Computed values

Calculations on Pb2HfNbO6 (space group P4/mmm) (at 9 GPa) with DFT-PBE yield a D(E$_F$) of 0.401 states/eV per atom. With DFT-PBE, we obtain for Ni$_2$GeSi (space group P2$_1$/m, no. 11) (at 8 GPa) a D(E$_F$) of 0.247 states/eV per atom. With DFT-PBEsol, we obtain for Ni$_2$Ag$_3$Cu$_2$Ga (space group Pmmm, no. 47) (at 6 GPa) a D(E$_F$) of 0.277 states/eV per atom. With PBE+D3(BJ), we obtain for VS$_2$ (space group P$\bar{3}$m1, no. 164) a D(E$_F$) of 0.689 states/eV per atom and a mean Fermi velocity ⟨v$_F$⟩ of 3.518 10⁵ m/s. Calculations on GeSb (space group Fm-3m) (+3% biaxial strain in the (001) plane, other dimensions held) with DFT-r2SCAN (remark: doubtful) yield a D(E$_F$) of 0.502 states/eV per atom. With WC, we obtain for SnGe (space group P6$_3$mc, no. 186) a D(E$_F$) of 0.028 states/eV per atom. With PW91, we obtain for CSi3 (space group R3m) a D(E$_F$) of 0.211 states/eV per atom and a mean Fermi velocity ⟨v$_F$⟩ of 7.965 10⁵ m/s. Calculations on Mg$_3$ScAg$_4$ (space group Im$\bar{3}$m, no. 229) with DFT-PBEsol yield a D(E$_F$) of 0.627 states/eV per atom. With r2SCAN+rVV10, we obtain for TiMoSe$_4$ (space group P$\bar{6}$m2, no. 187) (at 6 GPa) a D(E$_F$) of 0.252 states/eV per atom. With rev-vdW-DF2, we obtain for GeSc$_2$Te$_4$ (space group R3m, no. 160) a D(E$_F$) of 0.247 states/eV per atom. With r2SCAN+SOC, we obtain for TiNbGe$_2$ (space group Amm2, no. 38) (+1.5% biaxial strain in the (100) plane) a D(E$_F$) of 0.478 states/eV per atom and a mean Fermi velocity ⟨v$_F$⟩ of 5.542 10⁵ m/s.